First-principles data

RPBE at r2SCAN's lattice gives a Si–C defect pair (Si_{Zr}–C_{O}) in baddeleyite (ZrO₂) (charge +3, at a 3-fold site of O, C1 symmetry) an average C–O bond length over 2 bonds to the defect C of 1.358 Å and an average Si–O bond length over 2 bonds to the defect Si of 1.747 Å.